First-principles data

Calculations on MgTi2Sn [P4/mmm] (on the lattice of MgSc2Sn) with PBEsol+DMFT yield a largest lasting magnetic moment of any d shell in the paramagnetic regime of 0.863 μB, a highest instantaneous on-site magnetic moment of the d electrons of 1.881 μB and a quasiparticle mass renormalization of 1.894.